Calculated properties

We ran LDA on Mg3Cd4S5Se2 in R3m and found that its me* is 0.14 mₑ.
When CaVZnF6 in P312 is calculated with PBEsol (remark: without LO-TO splitting), the ω_max(Γ) is 440 cm-1.